Calculated properties

With r²SCAN molecular dynamics, we obtain for the recoil ejection of SiH from the surface of initially bare Si(111), with adatoms and rest atoms (2×2), then modified (added H: 1.3 per nm²) (individual trajectory after a 9.114 eV surface-normal kick toward the vacuum on SiH as a whole, linked to the slab by 3 Si–Si bonds, its Si located 1.49 Å below the uppermost atom, 1.54 nm² cell at 0 K) a magnetic moment within the SiH's atomic spheres (at 7.05 fs) of 0.00 μB, a magnetic moment within the SiH's atomic spheres (at 14.73 fs) of 0.00 μB, a magnetic moment within the SiH's atomic spheres (at 23.81 fs) of 0.17 μB, a magnetic moment within the SiH's atomic spheres (at 35.09 fs) of 0.00 μB, a magnetic moment within the SiH's atomic spheres (at 50.49 fs) of 0.23 μB and a magnetic moment within the SiH's atomic spheres (at 70.29 fs) of 0.30 μB.